Simulation summary

r2SCAN run on orthorhombic Li2 S2 Se1 Si1 (space group Cmc2_1) finished: DOS effective mass md* of the conduction band = 1.7 m0, effective conduction band density of states (300 K) = 5.5e+19 per cm³, gap to the next-higher conduction band = 0.22 eV, mh = 2.1 m0, hole DOS effective mass = 5.9 m0, effective density of states in the valence band at room temperature = 3.6e+20 per cm³
r2SCAN run on monoclinic Al2 O6 Si1 Sr1 (space group C2/c) finished: DOS effective mass md* of the conduction band = 0.46 m0, effective conduction band density of states (300 K) = 7.8e+18 per cm³, gap to the next-higher conduction band = 2.21 eV, mh = 2.9 m0, hole DOS effective mass = 3.0 m0, effective density of states in the valence band at room temperature = 1.3e+20 per cm³
r2SCAN run on orthorhombic Ge1 O1 S1 Sr1 (space group Pbcm) finished: DOS effective mass md* of the conduction band = 0.80 m0, effective conduction band density of states (300 K) = 1.8e+19 per cm³, gap to the next-higher conduction band = 0.47 eV, mh = 2.2 m0, hole DOS effective mass = 3.8 m0, effective density of states in the valence band at room temperature = 1.9e+20 per cm³
r2SCAN run on Cs5KF6 (space group C2/m) finished: DOS effective mass md* of the conduction band = 0.45 m0, effective conduction band density of states (300 K) = 7.5e+18 per cm³, gap to the next-higher conduction band = 0.98 eV, mh = 3.3 m0, hole DOS effective mass = 10 m0, effective density of states in the valence band at room temperature = 8.3e+20 per cm³
r2SCAN+rVV10 run on orthorhombic rubidium gold chloride (Rb4AuCl3) (space group Cmmm) finished: DOS effective mass md* of the conduction band = 1.6 m0, effective conduction band density of states (300 K) = 4.9e+19 per cm³, gap to the next-higher conduction band = 0.54 eV, mh = 3.2 m0, hole DOS effective mass = 7.8 m0, effective density of states in the valence band at room temperature = 5.5e+20 per cm³
r2SCAN run on monoclinic calcium ruthenium oxide (Ca2Ru3O8) (space group C2/m) finished: DOS effective mass md* of the conduction band = 7.6 m0, effective conduction band density of states (300 K) = 5.3e+20 per cm³, energy of the next same-spin conduction band above the lowest conduction band = 0.09 eV, mh = 6.7 m0, hole DOS effective mass = 14 m0, effective density of states in the valence band at room temperature = 1.4e+21 per cm³
r2SCAN+rVV10 run on triclinic C17H15BF2N2O2 (space group P-1) finished: DOS effective mass md* of the conduction band = 14 m0, effective conduction band density of states (300 K) = 1.3e+21 per cm³, gap to the next-higher conduction band = 0.00 eV, mh = 28 m0, hole DOS effective mass = 13 m0, effective density of states in the valence band at room temperature = 1.2e+21 per cm³
r2SCAN+rVV10 run on Cd2PbSiAs4 (space group I-4) finished: DOS effective mass md* of the conduction band = 0.017 m0, effective conduction band density of states (300 K) = 5.7e+16 per cm³, gap to the next-higher conduction band = 1.65 eV, mh = 0.53 m0, hole DOS effective mass = 1.5 m0, effective density of states in the valence band at room temperature = 4.5e+19 per cm³
r2SCAN+rVV10 run on tetragonal cesium mercury platinum chloride (Cs2HgPtCl6) (space group I4/mmm) finished: DOS effective mass md* of the conduction band = 1.0 m0, effective conduction band density of states (300 K) = 2.5e+19 per cm³, gap to the next-higher conduction band = 2.03 eV, mh = 0.74 m0, hole DOS effective mass = 4.3 m0, effective density of states in the valence band at room temperature = 2.2e+20 per cm³
r2SCAN run on hexagonal O9 Si3 Ta1 Tl1 (space group P-6c2) finished: DOS effective mass md* of the conduction band = 10 m0, effective conduction band density of states (300 K) = 8.1e+20 per cm³, gap to the next-higher conduction band = 0.00 eV, mh = 3.5 m0, hole DOS effective mass = 5.5 m0, effective density of states in the valence band at room temperature = 3.2e+20 per cm³
r2SCAN+rVV10 run on triclinic C18H18N8Pd (space group P-1) finished: DOS effective mass md* of the conduction band = 4.0 m0, effective conduction band density of states (300 K) = 2e+20 per cm³, gap to the next-higher conduction band = 0.26 eV, mh = 11 m0, hole DOS effective mass = 8.3 m0, effective density of states in the valence band at room temperature = 6e+20 per cm³
r2SCAN run on hexagonal Cl2 F12 Pb7 (space group P-6) finished: DOS effective mass md* of the conduction band = 3.6 m0, effective conduction band density of states (300 K) = 1.7e+20 per cm³, gap to the next-higher conduction band = 0.07 eV, mh = 5.3 m0, hole DOS effective mass = 5.2 m0, effective density of states in the valence band at room temperature = 3e+20 per cm³
r2SCAN+rVV10 run on monoclinic Sb2 Se4 V1 (space group C2/m) finished: DOS effective mass md* of the conduction band = 0.62 m0, effective conduction band density of states (300 K) = 1.2e+19 per cm³, energy of the next same-spin conduction band above the lowest conduction band = 0.06 eV, E_CBM(opposite spin) − E_CBM = 0.07 eV, mh = 3.3 m0, hole DOS effective mass = 2.4 m0
r2SCAN+rVV10 run on tetragonal Cl4 I2 Rb2 Ti1 (space group I4/mmm) finished: DOS effective mass md* of the conduction band = 7.4 m0, effective conduction band density of states (300 K) = 5e+20 per cm³, gap to the next-higher conduction band = 0.00 eV, mh = 1.5 m0, hole DOS effective mass = 2.9 m0, effective density of states in the valence band at room temperature = 1.2e+20 per cm³
r2SCAN+rVV10 run on triclinic C30H24MnN4O8 (space group P-1) finished: DOS effective mass md* of the conduction band = 6.1 m0, effective conduction band density of states (300 K) = 3.8e+20 per cm³, energy of the next same-spin conduction band above the lowest conduction band = 0.48 eV, E_CBM(opposite spin) − E_CBM = 0.04 eV, mh = 42 m0, hole DOS effective mass = 8.9 m0
r2SCAN+U+rVV10 run on trigonal lithium thallium cobalt chloride (LiTl3Co2Cl8) (space group P-3m1) finished: DOS effective mass md* of the conduction band = 3.8 m0, effective conduction band density of states (300 K) = 1.8e+20 per cm³, energy of the next same-spin conduction band above the lowest conduction band = 0.02 eV, mh = 9.8 m0, hole DOS effective mass = 11 m0, effective density of states in the valence band at room temperature = 9e+20 per cm³
r2SCAN+rVV10 run on tetragonal lead cadmium indium bromide (PbCdIn2Br6) (space group P4mm) finished: DOS effective mass md* of the conduction band = 1.0 m0, effective conduction band density of states (300 K) = 2.6e+19 per cm³, gap to the next-higher conduction band = 1.00 eV, mh = 0.95 m0, hole DOS effective mass = 1.0 m0, effective density of states in the valence band at room temperature = 2.7e+19 per cm³
r2SCAN run on monoclinic Cr1 Na1 O8 Se2 (space group C2/m) finished: DOS effective mass md* of the conduction band = 4.6 m0, effective conduction band density of states (300 K) = 2.5e+20 per cm³, energy of the next same-spin conduction band above the lowest conduction band = 0.05 eV, mh = 8.4 m0, hole DOS effective mass = 10 m0, effective density of states in the valence band at room temperature = 7.9e+20 per cm³
r2SCAN+rVV10 run on monoclinic rubidium sodium bromide (Rb2NaBr3) (space group C2/c) finished: DOS effective mass md* of the conduction band = 0.37 m0, effective conduction band density of states (300 K) = 5.7e+18 per cm³, gap to the next-higher conduction band = 1.35 eV, mh = 3.6 m0, hole DOS effective mass = 3.7 m0, effective density of states in the valence band at room temperature = 1.8e+20 per cm³
r2SCAN run on monoclinic Na4 P2 S6 (space group C2/m) finished: DOS effective mass md* of the conduction band = 0.77 m0, effective conduction band density of states (300 K) = 1.7e+19 per cm³, gap to the next-higher conduction band = 0.70 eV, mh = 1.7 m0, hole DOS effective mass = 3.0 m0, effective density of states in the valence band at room temperature = 1.3e+20 per cm³
r2SCAN run on SrZrO3 (space group Pnma) finished: DOS effective mass md* of the conduction band = 0.88 m0, effective conduction band density of states (300 K) = 2.1e+19 per cm³, gap to the next-higher conduction band = 0.03 eV, mh = 4.2 m0, hole DOS effective mass = 13 m0, effective density of states in the valence band at room temperature = 1.2e+21 per cm³
r2SCAN run on trigonal barium calcium silver phosphide (BaCaAg2P2) (space group P-3m1) finished: DOS effective mass md* of the conduction band = 1.5 m0, effective conduction band density of states (300 K) = 4.5e+19 per cm³, gap to the next-higher conduction band = 0.60 eV, mh = 0.20 m0, hole DOS effective mass = 0.39 m0, effective density of states in the valence band at room temperature = 6.2e+18 per cm³
r2SCAN run on Sr2Sb2O2S3 (space group C2/m) finished: DOS effective mass md* of the conduction band = 0.72 m0, effective conduction band density of states (300 K) = 1.5e+19 per cm³, gap to the next-higher conduction band = 0.70 eV, mh = 0.55 m0, hole DOS effective mass = 0.83 m0, effective density of states in the valence band at room temperature = 1.9e+19 per cm³
r2SCAN run on AcB2O4Br (space group P-1) finished: DOS effective mass md* of the conduction band = 3.1 m0, effective conduction band density of states (300 K) = 1.4e+20 per cm³, gap to the next-higher conduction band = 0.01 eV, mh = 1.8 m0, hole DOS effective mass = 6.0 m0, effective density of states in the valence band at room temperature = 3.7e+20 per cm³